compound	symmetry	method	remark	energy of mixing from LaCsSeTe and LaCsSTe in the R3m structure [meV/atom]
La4Cs4Se3STe4	R3m	MN15	doubtful: it includes the strain energy of another functional's geometry	1.074